Computed values

r2SCAN shifted to the HSE06 gap gives Na5Ho4Si4O16F in I-4 a static refractive index n(0) of 1.69, a high-frequency dielectric constant ε∞ of 2.87, a refractive index at a wavelength of 589 nm of 1.71, a long-wavelength birefringence of 0.006, a refractive-index anisotropy at 589 nm of 0.006 and a νd of 64.
r2SCAN shifted to the HSE06 gap+SOC gives KBi2SbO6 in R3 a static refractive index n(0) of 2.26, a high-frequency dielectric constant ε∞ of 5.11, a refractive index at a wavelength of 589 nm of 2.40, a long-wavelength birefringence of 0.072, a refractive-index anisotropy at 589 nm of 0.094 and a νd of 11.
r2SCAN+U shifted to the HSE06 gap gives magnesium manganese gallium oxide (MgMnGaO4) in P4122 a static refractive index n(0) of 1.91, a high-frequency dielectric constant ε∞ of 3.64, a refractive index at a wavelength of 589 nm of 1.95, a long-wavelength birefringence of 0.162, a refractive-index anisotropy at 589 nm of 0.182 and a νd of 31.
r2SCAN+rVV10 shifted to the HSE06 gap gives cesium thorium sulfide (CsThS3) in C2/m a static refractive index n(0) of 2.17, a high-frequency dielectric constant ε∞ of 4.72, a refractive index at a wavelength of 589 nm of 2.27, a long-wavelength birefringence of 0.037, a refractive-index anisotropy at 589 nm of 0.052 and a direct optical absorption onset E_onset at 1 μm⁻¹ of 3.32 eV.
r2SCAN shifted to the HSE06 gap predicts that SmNiSb in F-43m (remark: 4f levels left out) has a static refractive index n(0) of 4.06, a high-frequency dielectric constant ε∞ of 16.5, a refractive index at a wavelength of 589 nm of 4.31, a direct optical absorption onset E_onset at 1 μm⁻¹ of 1.53 eV, a calculated onset energy in excess of the band gap Eg of 1.02 eV and a direct optical absorption onset E_onset at 10 μm⁻¹ of 1.57 eV.
r2SCAN+rVV10 shifted to the HSE06 gap gives FrInP2S7 in C2 a static refractive index n(0) of 2.21, a high-frequency dielectric constant ε∞ of 4.89, a refractive index at a wavelength of 589 nm of 2.31, a long-wavelength birefringence of 0.103, a refractive-index anisotropy at 589 nm of 0.138 and a νd of 15.
r2SCAN+U shifted to the HSE06 gap gives sodium cobalt titanium fluoride (Na2CoTiF8) in Cmmm a static refractive index n(0) of 1.50, a high-frequency dielectric constant ε∞ of 2.26, a refractive index at a wavelength of 589 nm of 1.52, a long-wavelength birefringence of 0.062, a refractive-index anisotropy at 589 nm of 0.074 and a νd of 36.
r2SCAN shifted to the HSE06 gap predicts that NdZnPO in R-3m has a static refractive index n(0) of 2.77, a high-frequency dielectric constant ε∞ of 7.69, a refractive index at a wavelength of 589 nm of 3.02, a long-wavelength birefringence of 0.011, a refractive-index anisotropy at 589 nm of 0.043 and a direct optical absorption onset E_onset at 1 μm⁻¹ of 2.69 eV.
r2SCAN+rVV10 shifted to the HSE06 gap gives cesium sodium palladium arsenide (CsNaPdAs2) in Cmcm a static refractive index n(0) of 3.18, a high-frequency dielectric constant ε∞ of 10.1, a refractive index at a wavelength of 589 nm of 3.48, a long-wavelength birefringence of 0.522, a refractive-index anisotropy at 589 nm of 0.248 and a direct optical absorption onset E_onset at 1 μm⁻¹ of 1.45 eV.
r2SCAN+rVV10 shifted to the HSE06 gap predicts that thallium chloride (TlCl4) in C2/m has a static refractive index n(0) of 1.82, a high-frequency dielectric constant ε∞ of 3.32, a refractive index at a wavelength of 589 nm of 1.88, a long-wavelength birefringence of 0.084, a refractive-index anisotropy at 589 nm of 0.088 and a νd of 16.
r2SCAN+rVV10 shifted to the HSE06 gap gives RbS3 in P-1 a static refractive index n(0) of 2.36, a high-frequency dielectric constant ε∞ of 5.55, a long-wavelength birefringence of 1.036, a refractive-index anisotropy at 589 nm of 0.863, a direct optical absorption onset E_onset at 1 μm⁻¹ of 1.50 eV and a calculated onset energy in excess of the band gap Eg of 0.02 eV.
r2SCAN+rVV10 shifted to the HSE06 gap gives C16H14Cl2N4OZn in P-1 a static refractive index n(0) of 1.75, a high-frequency dielectric constant ε∞ of 3.05, a refractive index at a wavelength of 589 nm of 1.78, a long-wavelength birefringence of 0.074, a refractive-index anisotropy at 589 nm of 0.083 and a νd of 30.